DFT results

Compound & Space group & System & Theory & Result \\
\hline
NiSnP & F$\bar{4}$3m & - & SOGGA11 & lowest optical phonon at the zone centre (negative if imaginary) 144.0 cm⁻¹ \\
SnWMoS6 & Cm & +2% uniaxial strain along [010], other dimensions held & MACE-MPA-0+D3(BJ) (machine-learned potential) & lowest optical phonon at the zone centre (negative if imaginary) 44.82 cm⁻¹ \\
VGe2 & I4/mmm & +5.4% shear strain between [001] and [110] & r²SCAN & lowest optical phonon at the zone centre (negative if imaginary) 165.2 cm⁻¹ \\
RbHS (rubidium hydrosulfide) & P2$_{1}$/m & (010) plane strained biaxially by +1.5% & r²SCAN+D3(BJ)-ATM & lowest optical phonon at the zone centre (negative if imaginary) 35.61 cm⁻¹; mean electronic relative permittivity 2.660; long-wavelength refractive index (mean over directions) 1.631 \\
AuGaSe$_{2}$ & P4$_{2}$/m & (110) plane strained biaxially by -1% & HSE06 & lowest optical phonon at the zone centre (negative if imaginary) 44.08 cm⁻¹ \\
SrMg5Te6 & C2/m & - & MACE-MPA-0 (machine-learned potential) & lowest optical phonon at the zone centre (negative if imaginary) 48.56 cm⁻¹ \\
MgY$_{3}$C & Pm$\bar{3}$m & - & LDA & lowest optical phonon at the zone centre (negative if imaginary) 102.2 cm⁻¹ \\
RbNaS & P-6m2 & - & PBEsol & lowest optical phonon at the zone centre (negative if imaginary) 62.98 cm⁻¹ \\
Nb$_{4}$AsP$_{3}$ & Pmm2 & under biaxial strain of -4.5% in the (001) plane, other dimensions fixed & PBEsol & lowest optical phonon at the zone centre (negative if imaginary) 81.22 cm⁻¹ \\
InB$_{3}$N$_{4}$ & P$\bar{4}$m2 & - & PBEsol & lowest optical phonon at the zone centre (negative if imaginary) 148.5 cm⁻¹ \\
LiRuPdIn & F$\bar{4}$3m & - & r²SCAN & lowest optical phonon at the zone centre (negative if imaginary) 150.2 cm⁻¹ \\
AgCuGa$_{2}$O$_{4}$ & P$\bar{6}$m2 & at a pressure of 1.5 GPa & PBEsol+U & lowest optical phonon at the zone centre (negative if imaginary) 38.40 cm⁻¹ \\
SrAu$_{5}$ & P6/mmm & keeping the SrPt$_{5}$ lattice & HSE06 & lowest optical phonon at the zone centre (negative if imaginary) 31.66 cm⁻¹ \\
In$_{2}$Al$_{4}$P$_{3}$Sb$_{3}$ & P3m1 & (11$\bar{2}$0) plane strained biaxially by -2% & r²SCAN & lowest optical phonon at the zone centre (negative if imaginary) 25.81 cm⁻¹ \\
GaAl5SbAs5 & P3m1 & -3% biaxial strain in the (0001) plane & SevenNet-0 (machine-learned potential) & lowest optical phonon at the zone centre (negative if imaginary) 34.32 cm⁻¹ \\
NaAl$_{2}$S$_{3}$I & Cm & - & PBEsol & lowest optical phonon at the zone centre (negative if imaginary) 35.78 cm⁻¹; mean electronic relative permittivity 4.071; long-wavelength refractive index (mean over directions) 2.018 \\
Lu3O4Br & P4/mmm & - & r²SCAN+D3(BJ)-ATM & lowest optical phonon at the zone centre (negative if imaginary) -46.07 cm⁻¹; mean electronic relative permittivity 4.187; long-wavelength refractive index (mean over directions) 2.046; birefringence (extraordinary less ordinary index) -0.174 \\
Pd$_{5}$IrAg$_{2}$ & P2/m & - & PET-OMat-S (machine-learned potential) & lowest optical phonon at the zone centre (negative if imaginary) 61.71 cm⁻¹ \\
Be$_{3}$Zn$_{2}$Se$_{2}$Te$_{3}$ & R3m & - & PET-OMat-S (machine-learned potential) & lowest optical phonon at the zone centre (negative if imaginary) 37.62 cm⁻¹ \\
BeHg4Se5 & I-4 & -2% biaxial strain in the (001) plane & r²SCAN & lowest optical phonon at the zone centre (negative if imaginary) 23.41 cm⁻¹ \\
CuGeTe & Pmn2$_{1}$ & - & PET-MAD-S 1.6 (machine-learned potential) & lowest optical phonon at the zone centre (negative if imaginary) 66.24 cm⁻¹ \\
ZrPd$_{2}$In & Fm$\bar{3}$m & - & r²SCAN & lowest optical phonon at the zone centre (negative if imaginary) 79.28 cm⁻¹ \\
Lu4SnC2Sb & P-6m2 & - & PET-OMAD-S (machine-learned potential) & lowest optical phonon at the zone centre (negative if imaginary) 38.09 cm⁻¹ \\
InGa$_{4}$P$_{2}$Sb$_{3}$ & R3m & - & r²SCAN & lowest optical phonon at the zone centre (negative if imaginary) 35.23 cm⁻¹ \\